Computed values

| formula | system | theory | result |
|---|---|---|---|
| one Cl₂ molecule on freestanding O-doped porous graphene (pore of one missing six-atom ring, 6 substitutional O atoms at the rim) | at the transition state for passing through | r2SCAN+rVV10 | distance of its centre of mass from the sheet's mid-plane 1.02 Å; lateral distance of its centre of mass from the defect's centre 0.19 Å; acute angle between the molecule's axis and the sheet's normal 11 degrees; Bader charge of the molecule 0.01 e; shortest distance from the molecule's Cl to the sheet's O 2.85 Å; Cl-Cl bond length in the molecule 1.969 Å |
| H₂/h-BN (single molecule, free-standing monolayer, vacancy of one N and its three neighbours, 6 rim atoms replaced by O) | in its physisorption well | r2SCAN+rVV10 | distance of its centre of mass from the sheet's mid-plane 2.08 Å; lateral distance of its centre of mass from the defect's centre 0.06 Å; acute angle between the molecule's axis and the sheet's normal 8 degrees; Bader charge of the molecule 0.00 e; shortest distance from the molecule's H to the sheet's O 3.00 Å; shortest distance from the molecule's H to the sheet's B 3.33 Å |